[a collision-limit estimate on CCSD(T)//PBE0-D3(BJ)] gas-phase reaction VEtCl3 → VCl3 + Et (remark: not checked against measurements; the program warned about an electronic state): upper bound on log10(k∞/s⁻¹) at 200 °C = -2.4, upper bound on log10(k∞/s⁻¹) at 300 °C = 1.4, upper bound on log10(k∞/s⁻¹) at 400 °C = 4.0
[RPBE + transition-state theory with r2SCAN vibrations] the Ni vacancy on Ni-terminated δ-Ni2Si(100), ideal cut, lowest-energy termination (remark: the same calculation in r2SCAN missed its lab check on pure metals' adatoms): log10 D of the defect itself, not weighted by its concentration, in cm²/s at 300 °C along [010] = -10.0, log10 surface mass diffusivity δD [cm³/s], stoichiometric crystal, [010] direction, 100 °C = -25.3, log10 surface mass diffusivity δD [cm³/s], stoichiometric crystal, [010] direction, 300 °C = -20.1, log10 surface mass diffusivity δD [cm³/s], stoichiometric crystal, [010] direction, 400 °C = -18.7